Calculations on the holmium iron silicide HoFe2Si2 (No. 139) with r2SCAN yield an elastic modulus c11 of 193 GPa, an elastic modulus c12 of 115 GPa, an elastic modulus c13 of 83.7 GPa, an elastic modulus c33 of 253 GPa, an elastic modulus c44 of 78.9 GPa and an elastic modulus c66 of 104 GPa. Calculations on the lanthanum beryllium oxide La2Be2O5 (No. 15) with r2SCAN yield an elastic modulus c11 of 255 GPa, an elastic modulus c12 of 86.0 GPa, an elastic modulus c13 of 103 GPa, an elastic modulus c22 of 307 GPa, an elastic modulus c23 of 89.9 GPa and an elastic modulus c33 of 291 GPa. With r2SCAN, we obtain for intermetallic Nb2Ga3 (No. 43) an elastic modulus c44 of 79.6 GPa, an elastic modulus c55 of 87.3 GPa and an elastic modulus c66 of 79.5 GPa. With r2SCAN, we obtain for intermetallic Hf4IrPt3 (No. 25) an elastic modulus c11 of 218 GPa, an elastic modulus c12 of 175 GPa, an elastic modulus c13 of 129 GPa, an elastic modulus c22 of 295 GPa, an elastic modulus c23 of 169 GPa and an elastic modulus c33 of 313 GPa. With r2SCAN+rVV10, we obtain for BaAsSe2F (No. 2) an elastic modulus c45 of -1.9 GPa, an elastic modulus c46 of 2.0 GPa and an elastic modulus c56 of -0.9 GPa. Calculations on intermetallic La4CuSn8 (No. 25) with r2SCAN yield an elastic modulus c11 of 115 GPa, an elastic modulus c12 of 39.8 GPa, an elastic modulus c13 of 41.8 GPa, an elastic modulus c22 of 96.0 GPa, an elastic modulus c23 of 47.6 GPa and an elastic modulus c33 of 61.0 GPa. Calculations on SrSn3Se4 (Pm) with r2SCAN+rVV10 yield an elastic modulus c46 of 0.1 GPa. With r2SCAN, we obtain for La17Al4Si9N33 (F-43m) an elastic modulus c11 of 233 GPa, an elastic modulus c12 of 103 GPa and an elastic modulus c44 of 67.4 GPa. Calculations on the calcium bismuth antimonide Ca2BiSb2 (No. 71) with r2SCAN+rVV10 yield an elastic modulus c44 of 9.2 GPa, an elastic modulus c55 of 30.1 GPa and an elastic modulus c66 of 18.6 GPa. With r2SCAN, we obtain for intermetallic CoPt3 (No. 65) an elastic modulus c11 of 380 GPa, an elastic modulus c12 of 199 GPa, an elastic modulus c13 of 145 GPa, an elastic modulus c22 of 343 GPa, an elastic modulus c23 of 203 GPa and an elastic modulus c33 of 389 GPa. With r2SCAN, we obtain for intermetallic Sc4Ni2In5 (No. 10) an elastic modulus c44 of 49.8 GPa, an elastic modulus c55 of 35.8 GPa, an elastic modulus c66 of 57.1 GPa, an elastic modulus c15 of -9.0 GPa, an elastic modulus c25 of -1.4 GPa and an elastic modulus c35 of 5.3 GPa. Calculations on AlInPd2Ni2Zr2 (No. 115) with r2SCAN yield an elastic modulus c11 of 222 GPa, an elastic modulus c12 of 114 GPa, an elastic modulus c13 of 137 GPa, an elastic modulus c33 of 194 GPa and an elastic modulus c66 of 31.5 GPa. With r2SCAN, we obtain for intermetallic ZrMnNi4 (No. 216) an elastic modulus c11 of 282 GPa, an elastic modulus c12 of 131 GPa and an elastic modulus c44 of 101 GPa. With r2SCAN+rVV10, we obtain for C2H8Cl3MnN (No. 14) an elastic modulus c44 of 9.4 GPa, an elastic modulus c55 of 7.3 GPa, an elastic modulus c66 of 6.3 GPa, an elastic modulus c15 of 1.4 GPa, an elastic modulus c25 of 1.0 GPa and an elastic modulus c35 of -5.3 GPa. Calculations on VMgP2O7 (No. 14) with r2SCAN+U yield an elastic modulus c11 of 233 GPa, an elastic modulus c12 of 101 GPa, an elastic modulus c13 of 75.7 GPa, an elastic modulus c22 of 211 GPa, an elastic modulus c23 of 69.8 GPa and an elastic modulus c33 of 196 GPa. Calculations on C2H6MnO6S (No. 70) with r2SCAN+U+rVV10 yield an elastic modulus c11 of 116 GPa, an elastic modulus c12 of 19.2 GPa, an elastic modulus c13 of 44.6 GPa, an elastic modulus c22 of 37.4 GPa, an elastic modulus c23 of 25.8 GPa and an elastic modulus c33 of 64.4 GPa. With r2SCAN+rVV10, we obtain for CuC4N10H10Cl2 (No. 2) an elastic modulus c45 of 0.5 GPa, an elastic modulus c46 of 2.7 GPa and an elastic modulus c56 of -2.0 GPa. With r2SCAN, we obtain for BaGa2(P2O7)2 (P-1) an elastic modulus c11 of 151 GPa, an elastic modulus c12 of 48.2 GPa, an elastic modulus c13 of 25.1 GPa, an elastic modulus c22 of 164 GPa, an elastic modulus c23 of 22.8 GPa and an elastic modulus c33 of 107 GPa. With r2SCAN, we obtain for Sr2Pd4Zn5 (Fmmm) an elastic modulus c11 of 110 GPa, an elastic modulus c12 of 51.4 GPa, an elastic modulus c13 of 72.3 GPa, an elastic modulus c22 of 92.8 GPa, an elastic modulus c23 of 64.3 GPa and an elastic modulus c33 of 134 GPa. With r2SCAN, we obtain for intermetallic Y5RuAu2 (No. 55) an elastic modulus c11 of 77.5 GPa, an elastic modulus c12 of 53.9 GPa, an elastic modulus c13 of 70.5 GPa, an elastic modulus c22 of 109 GPa, an elastic modulus c23 of 62.3 GPa and an elastic modulus c33 of 110 GPa. Calculations on Ta4MnC2S4 (No. 10) with r2SCAN yield an elastic modulus c11 of 273 GPa, an elastic modulus c12 of 69.6 GPa, an elastic modulus c13 of 65.7 GPa, an elastic modulus c22 of 269 GPa, an elastic modulus c23 of 65.7 GPa and an elastic modulus c33 of 183 GPa. Calculations on the nickel platinum arsenide NiPtAs4 (No. 14) with r2SCAN yield an elastic modulus c46 of -0.4 GPa. Calculations on Y2C2Te (C2/c) with r2SCAN yield an elastic modulus c46 of -21.5 GPa. With r2SCAN, we obtain for intermetallic Y8Ag2In (No. 12) an elastic modulus c46 of -3.7 GPa. With r2SCAN, we obtain for β-NbPd3 (Pmmn) an elastic modulus c11 of 359 GPa, an elastic modulus c12 of 137 GPa, an elastic modulus c13 of 155 GPa, an elastic modulus c22 of 363 GPa, an elastic modulus c23 of 148 GPa and an elastic modulus c33 of 343 GPa. Calculations on the gadolinium bismuth oxide Gd6BiO12 (No. 148) with r2SCAN yield an elastic modulus c15 of -12.5 GPa. With r2SCAN, we obtain for BaCoAl4 (Pmma) an elastic modulus c11 of 126 GPa, an elastic modulus c12 of 43.7 GPa, an elastic modulus c13 of 23.5 GPa, an elastic modulus c22 of 130 GPa, an elastic modulus c23 of 35.5 GPa and an elastic modulus c33 of 80.2 GPa. Calculations on the barium manganese oxide Ba4Mn3O10 (No. 64) with r2SCAN+U yield an elastic modulus c11 of 207 GPa, an elastic modulus c12 of 74.8 GPa, an elastic modulus c13 of 63.4 GPa, an elastic modulus c22 of 193 GPa, an elastic modulus c23 of 78.5 GPa and an elastic modulus c33 of 169 GPa. With r2SCAN, we obtain for GdCrB4 (Pbam) an elastic modulus c44 of 212 GPa, an elastic modulus c55 of 208 GPa and an elastic modulus c66 of 225 GPa. With r2SCAN, we obtain for Hf3N2 (R-3c) an elastic modulus c11 of 408 GPa, an elastic modulus c12 of 138 GPa, an elastic modulus c13 of 126 GPa, an elastic modulus c33 of 419 GPa, an elastic modulus c44 of 137 GPa and an elastic modulus c14 of 0.0 GPa. With r2SCAN, we obtain for BaEr4Si5O17 (P21/m) an elastic modulus c44 of 48.1 GPa, an elastic modulus c55 of 66.2 GPa, an elastic modulus c66 of 69.5 GPa, an elastic modulus c15 of 9.0 GPa, an elastic modulus c25 of 19.3 GPa and an elastic modulus c35 of -18.3 GPa. Calculations on Mn2VO3(PO4) (Cm) with r2SCAN+U yield an elastic modulus c11 of 91.0 GPa, an elastic modulus c12 of 70.1 GPa, an elastic modulus c13 of 91.7 GPa, an elastic modulus c22 of 153 GPa, an elastic modulus c23 of 101 GPa and an elastic modulus c33 of 177 GPa.